{"compound": "Ga2TeSe", "space_group": "R3m", "system": "sheet, 2 layers", "method": "r²SCAN+D3(BJ)", "remark": "doubtful", "CBM depth below vacuum [eV]": 3.7}
{"compound": "cubic cobalt magnesium chromium oxide CoMgCr₄O₈", "space_group": "No. 216", "method": "DFT-PBEsol", "remark": "not the ground state; doubtful: the moment doesn't fit the electron count, so bands are partly filled on this k-mesh", "maximum local spin moment [Bohr magnetons]": 2.288}